Crystal, Space group, System, Method, Remark, Result
gas-phase reaction SiBr4 + CH3C(O)OH → SiBr3OC(CH3)(O) + HBr, -, -, PW6B95-D3(BJ)//ωB97X-D3(BJ), -, enthalpy of reaction at 298 K -2.5 kJ/mol
alpha-Al2O3, R-3c, "Nb on Al's site, net spin 1 μB at charge +1 and 2 μB at charge 0", HISS, "such barriers missed their lab check, and real ones can be far lower", "classical thermal barrier for electron capture from the 1D configuration-coordinate model, starting charge state +1 1.73 eV; nonradiative electron capture barrier in the Marcus approximation, charge state +1 before capture 1.75 eV"